DFT results

crystal, symmetry, theory, net moment [μB per atom]
rhombohedral Zr2SnO2Se4, No. 166, r2SCAN+rVV10, 0.00
monoclinic CsAuClF2, No. 12, r2SCAN+rVV10, 0.00
monoclinic Cs4Mo2O7(O2), No. 8, r2SCAN+U, 0.00
MgAgAu, P3m1, DFT (r2SCAN), 0.00